Simulation summary

According to r2SCAN-D4//ωB97X-D3(BJ), the production of OH⁻ plus TiCl2(OH) by dissociative attachment of a free electron to vapor-phase TiCl2(OH)2 (remark: not checked against measurements) has a 0 K thermochemical limit for the reaction of 2.98 eV.